| Formula | Case | Functional | Remark | Binding energy Eb of the tungsten 4f7/2 level with respect to the Fermi energy after calibration to one experimental line [eV] | EB(W 4f7/2) − EB(substrate W 4f7/2) [eV] | Initial-state contribution to the W 4f7/2 core-level shift relative to the substrate peak [eV] | Final-state term of ΔEB(W 4f7/2) relative to the substrate peak [eV] |
|---|---|---|---|---|---|---|---|
| bare (110)-oriented tungsten surface | surface W atom (bonded to H and 10 W, and to 2 C of the adsorbate; 0.1 Å above the adsorbate-free surface's top heavy atom) beside reacted EtI (split into C2H5 (on W) and I (on W)), adsorbed at an areal density of 0.88/nm² | r2SCAN ΔSCF on r2SCAN+rVV10 geometries | its lab check passed, but had no case like this; other products may be lower | 31.41 | 0.02 | 0.19 | -0.17 |